Simulation summary

* Ga₇P₆As (No. 160), neutral P-on-Ga antisite (site 2 of 7), 42-atom host supercell: HISS theoretical widest gap near the Fermi level 0.813 eV, theoretical gap between filled and empty levels 0.487 eV
* PdCo₂Ge₂ (No. 127): DFT-r2SCAN volume 12.7 Å³ per atom
* NbNi3 (P63/mmc), (0001) surface, 8.5 Å film: DFT (LDA) (remark: doubtful: it includes the strain energy of another functional's geometry) surface energy 2.49 J/m²
* Hf₂MoPt (No. 225), Zr incorporated on the Hf sublattice, 25% Zr-doped: SOGGA density of states within about 0.4 eV of the Fermi level 0.450 states/eV per atom